Calculated properties

At the r²SCAN+rVV10 level, La₄Y₃MgTe₈ [R3̄m, #166] shows an unscreened free-electron (Drude) plasma energy of 3.70 eV, a smallest principal Drude plasma energy ħω_p of 3.60 eV, a lowest plasmon frequency of 15.06 eV, a solar absorptance of an opaque sample of 54 %, a VLT (10 nm film) of 73 % and a width of the photon-energy range with hyperbolic dispersion of 0.00 eV.
According to r²SCAN, La₃Pd₂Ge₇ [P2/m, #10] has an unscreened free-electron (Drude) plasma energy of 3.37 eV, a smallest principal Drude plasma energy ħω_p of 2.55 eV, a lowest plasmon frequency of 14.14 eV, a plasmonic figure of merit −ε′/ε″ at 633 nm of 0.15, a solar absorptance of an opaque sample of 39 % and a VLT (10 nm film) of 21 %.
At the r²SCAN level, CaYMgGa [F4̄3m, #216] shows an unscreened free-electron (Drude) plasma energy of 3.03 eV, a lowest plasmon frequency of 11.10 eV, a solar absorptance of an opaque sample of 42 %, a VLT (10 nm film) of 21 % and an avg. Im ε_inter for λ from 800 to 2500 nm of 32.
According to r²SCAN, V₂Rh₃ [Immm, #71] has an unscreened free-electron (Drude) plasma energy of 5.40 eV, a smallest principal Drude plasma energy ħω_p of 3.74 eV, a lowest plasmon frequency of 9.85 eV, a solar absorptance of an opaque sample of 33 %, a VLT (10 nm film) of 6 % and a width of the photon-energy range with hyperbolic dispersion of 0.00 eV.
At the r²SCAN level, MgZnIn14 [P4/mmm] shows an unscreened free-electron (Drude) plasma energy of 7.82 eV, a smallest principal Drude plasma energy ħω_p of 7.72 eV, a lowest plasmon frequency of 11.13 eV, a plasmonic figure of merit −ε′/ε″ at 633 nm of 2.9, a solar absorptance of an opaque sample of 9 % and a VLT (10 nm film) of 14 %.
According to r²SCAN, CaMg₂Au₄ [I4/mmm, #139] has an unscreened free-electron (Drude) plasma energy of 5.54 eV, a smallest principal Drude plasma energy ħω_p of 5.29 eV, a lowest plasmon frequency of 8.42 eV, a plasmonic figure of merit −ε′/ε″ at 633 nm of 0.21, a solar absorptance of an opaque sample of 32 % and a VLT (10 nm film) of 21 %.
According to r²SCAN, Hf₆RuBi₂ [P6̄2m, #189] has an unscreened free-electron (Drude) plasma energy of 3.25 eV, a smallest principal Drude plasma energy ħω_p of 1.81 eV, a lowest plasmon frequency of 18.01 eV, a solar absorptance of an opaque sample of 45 %, a VLT (10 nm film) of 22 % and a width of the photon-energy range with hyperbolic dispersion of 0.00 eV.
According to r²SCAN, Ba₂Mg₆Zn [C2/m, #12] has an unscreened free-electron (Drude) plasma energy of 3.47 eV, a smallest principal Drude plasma energy ħω_p of 3.30 eV, a lowest plasmon frequency of 9.32 eV, a plasmonic figure of merit −ε′/ε″ at 633 nm of 0.86, a solar absorptance of an opaque sample of 29 % and a VLT (10 nm film) of 32 %.
At the r²SCAN level, ScMgNiRh [F4̄3m, #216] shows an unscreened free-electron (Drude) plasma energy of 3.83 eV, a smallest principal Drude plasma energy ħω_p of 3.58 eV, a lowest plasmon frequency of 12.92 eV, a plasmonic figure of merit −ε′/ε″ at 633 nm of 0.64, a solar absorptance of an opaque sample of 37 % and a VLT (10 nm film) of 42 %.
According to r²SCAN, V₃Fe₄Ga [R3̄m, #166] has an unscreened free-electron (Drude) plasma energy of 3.02 eV, a lowest plasmon frequency of 16.40 eV, a solar absorptance of an opaque sample of 42 %, a VLT (10 nm film) of 23 %, a width of the photon-energy range with hyperbolic dispersion of 0.00 eV and an avg. Im ε_inter for λ from 800 to 2500 nm of 45.
At the r²SCAN level, NaCrAsO [Pmma] shows an unscreened free-electron (Drude) plasma energy of 2.27 eV, a smallest principal Drude plasma energy ħω_p of 0.93 eV, a lowest plasmon frequency of 7.47 eV, a solar absorptance of an opaque sample of 67 %, a VLT (10 nm film) of 50 % and a width of the photon-energy range with hyperbolic dispersion of 0.10 eV.
According to r²SCAN, Fe₃Co₂ [R3̄m, #166] has an unscreened free-electron (Drude) plasma energy of 7.06 eV, a lowest plasmon frequency of 6.90 eV, a plasmonic figure of merit −ε′/ε″ at 633 nm of 0.12, a solar absorptance of an opaque sample of 37 %, a VLT (10 nm film) of 27 % and a width of the photon-energy range with hyperbolic dispersion of 0.00 eV.
At the r²SCAN level, Ti₂PdPt₅ [Pbam, #55] shows an unscreened free-electron (Drude) plasma energy of 2.47 eV, a lowest plasmon frequency of 21.96 eV, a solar absorptance of an opaque sample of 39 %, a VLT (10 nm film) of 8 %, a width of the photon-energy range with hyperbolic dispersion of 0.00 eV and an avg. Im ε_inter for λ from 800 to 2500 nm of 30.
According to r²SCAN, Nb₂V₄C₃P₃ [C2/c, #15] has an unscreened free-electron (Drude) plasma energy of 3.54 eV, a smallest principal Drude plasma energy ħω_p of 3.36 eV, a lowest plasmon frequency of 22.15 eV, a solar absorptance of an opaque sample of 44 %, a VLT (10 nm film) of 24 % and a width of the photon-energy range with hyperbolic dispersion of 0.00 eV.
At the r²SCAN level, Sr₆Rh₂Pt [P3̄1m, #162] shows an unscreened free-electron (Drude) plasma energy of 2.63 eV, a smallest principal Drude plasma energy ħω_p of 2.35 eV, a lowest plasmon frequency of 5.64 eV, a plasmonic figure of merit −ε′/ε″ at 633 nm of 0.36, a solar absorptance of an opaque sample of 49 % and a VLT (10 nm film) of 45 %.
At the r²SCAN level, Li₃Tl₂ [R3̄m, #166] shows an unscreened free-electron (Drude) plasma energy of 5.52 eV, a smallest principal Drude plasma energy ħω_p of 4.50 eV, a lowest plasmon frequency of 10.41 eV, a plasmonic figure of merit −ε′/ε″ at 633 nm of 0.05, a solar absorptance of an opaque sample of 38 % and a VLT (10 nm film) of 22 %.
At the r²SCAN level, Sc₃Se₂S₂ [C2/m, #12] shows an unscreened free-electron (Drude) plasma energy of 3.08 eV, a smallest principal Drude plasma energy ħω_p of 2.79 eV, a lowest plasmon frequency of 1.33 eV, an above-plasmon transparency window width of 0.00 eV, a solar absorptance of an opaque sample of 70 % and a VLT (10 nm film) of 82 %.
At the r²SCAN level, WAl12 [Im-3] shows an unscreened free-electron (Drude) plasma energy of 3.70 eV, a lowest plasmon frequency of 17.15 eV, a plasmonic figure of merit −ε′/ε″ at 633 nm of 0.23, a solar absorptance of an opaque sample of 30 %, a VLT (10 nm film) of 9 % and an avg. Im ε_inter for λ from 800 to 2500 nm of 72.
According to r²SCAN, CaAg2Au9 [R-3m] has an unscreened free-electron (Drude) plasma energy of 5.74 eV, a smallest principal Drude plasma energy ħω_p of 5.23 eV, a plasmonic figure of merit −ε′/ε″ at 633 nm of 0.90, a solar absorptance of an opaque sample of 33 %, a VLT (10 nm film) of 37 % and a width of the photon-energy range with hyperbolic dispersion of 0.00 eV.
At the r²SCAN level, ZrNi₄Cd [F4̄3m, #216] shows an unscreened free-electron (Drude) plasma energy of 2.87 eV, a lowest plasmon frequency of 8.11 eV, a plasmonic figure of merit −ε′/ε″ at 633 nm of 0.45, a solar absorptance of an opaque sample of 38 %, a VLT (10 nm film) of 29 % and an avg. Im ε_inter for λ from 800 to 2500 nm of 61.
At the r²SCAN level, La₄Ru₂Zn₃ [C2/m, #12] shows an unscreened free-electron (Drude) plasma energy of 2.76 eV, a smallest principal Drude plasma energy ħω_p of 2.08 eV, a lowest plasmon frequency of 11.59 eV, a solar absorptance of an opaque sample of 44 %, a VLT (10 nm film) of 25 % and a width of the photon-energy range with hyperbolic dispersion of 0.00 eV.
According to r²SCAN, LaNiRhGa2 [P4/nmm] has an unscreened free-electron (Drude) plasma energy of 4.50 eV, a smallest principal Drude plasma energy ħω_p of 3.17 eV, a lowest plasmon frequency of 13.35 eV, a plasmonic figure of merit −ε′/ε″ at 633 nm of 0.24, a solar absorptance of an opaque sample of 37 % and a VLT (10 nm film) of 26 %.
At the r²SCAN+rVV10 level, MgIn₁₅Bi₄ [P4/mmm, #123] shows an unscreened free-electron (Drude) plasma energy of 6.11 eV, a smallest principal Drude plasma energy ħω_p of 4.49 eV, a lowest plasmon frequency of 11.34 eV, a plasmonic figure of merit −ε′/ε″ at 633 nm of 1.3, a solar absorptance of an opaque sample of 17 % and a VLT (10 nm film) of 14 %.
At the r²SCAN level, Sr₄Pd₃Pt [Pmm2, #25] shows an unscreened free-electron (Drude) plasma energy of 1.80 eV, a smallest principal Drude plasma energy ħω_p of 1.41 eV, a lowest plasmon frequency of 6.47 eV, a plasmonic figure of merit −ε′/ε″ at 633 nm of 0.01, a solar absorptance of an opaque sample of 51 % and a VLT (10 nm film) of 39 %.